DFT results

Cr2PbRb2O8 (No. 166), conduction electrons by HSE06 + SOC => Seebeck coefficient at 600 K (doping 1e+18 per cm³) -665 μV/K, Seebeck coefficient at 600 K (doping 1e+19 per cm³) -467 μV/K, Seebeck coefficient at 600 K (doping 1e+20 per cm³) -269 μV/K, Seebeck coefficient at 600 K (doping 1e+21 per cm³) -86 μV/K
NbAsF10 (No. 2) by r2SCAN+rVV10 and r2SCAN => electron Frohlich coupling 16.7, hole Frohlich coupling 27.0, mean longitudinal polar phonon 44 meV